With evGW0@r2SCAN, we obtain for Ca2Ga4SO7 [R3m, #160] a theoretical smallest direct gap of 4.148 eV.
With HSE, we obtain for LaPt5P [P4/mmm, #123] a lowest optical phonon at the zone centre (negative if imaginary) of 54.49 cm⁻¹.